DFT results

Ru(0001), with a full layer of H in fcc hollows, I atom (bonded to 3 Ru of the surface) of reacted SiI4 (split into I3Si (on Ru) and I (on Ru)), coverage 0.99 per nm²
functional: PBEsol ΔSCF on r2SCAN+rVV10 geometries
remark: its lab check passed, but had no case like this; other products may be lower
I 3d5/2 BE (vs. EF, one-point calibration to experiment): 619.61 eV

dehydrated amorphous SiO₂ with strained, exposed Si sites and 1.4 free OH/nm², I atom (in HfI4; bonded to Hf; one of 3 alike) of reacted HfI4 (inserted into a surface Si-O bond), surface concentration Γ = 0.69 nm⁻²
functional: PBEsol ΔSCF on r2SCAN+rVV10 geometries
remark: its lab check passed, but had no case like this; one small patch, and a learned potential made the glass; the surface is metastable, as it has a lower form; other products may be lower
I 3d5/2 XPS peak position on a binding-energy scale zeroed at the adsorbate-free surface's vacuum level and calibrated with one measured line: 625.34 eV

InGaZnO₄ (amorphous, 6.9 surface OH per nm²), I atom (bonded to Si; accepting 2 H bonds from O) of intact adsorbed SiH2I2, surface concentration Γ = 0.86 nm⁻²
functional: HSE06 ΔSCF on r2SCAN+rVV10 geometries
remark: its lab check passed, but had no case like this; one small patch, and a learned potential made the glass; the surface is metastable, as it has a lower form; at best metastable, as a reacted form is lower
I 3d5/2 XPS peak position on a binding-energy scale zeroed at the adsorbate-free surface's vacuum level and calibrated with one measured line: 624.15 eV

Ir(111) surface with a 1/4 ML (2×2) oxygen overlayer in fcc hollow sites, I atom (in HISi; bonded to Si, and to Ir of the surface) of reacted SiH2I2 (split into HISi (on Ir and O), OH (with O from the slab, with no bond to the surface) and I (on Ir)), surface concentration Γ = 0.98 nm⁻²
functional: PBEsol ΔSCF on r2SCAN+rVV10 geometries
remark: its lab check passed, but had no case like this; other products may be lower
I 3d5/2 BE (vs. EF, one-point calibration to experiment): 619.44 eV